Lu2Ac2Te3S3 (Cm, No. 8); hybrid DFT (HSE06); energy of mixing ΔE_mix (reference states: AcLuS3 and AcLuTe3, both in space group Cmcm): 44.29 meV atom⁻¹